{"formula": "Co", "sg": "Fmmm", "xc": "PBE", "remark": "not the ground state", "density [g/cm³]": 8.861, "mean distance to the nearest neighbour [Å]": 2.396, "lattice constant a [Å]": 2.602, "lattice constant b [Å]": 4.023, "lattice constant c [Å]": 4.220, "mean distance from the Co site to its 14 nearest neighbours [Å]": 2.597, "expt.": "Co (hexagonal, P63/mmc): density = 8.9 g/cm³ (298 K)"}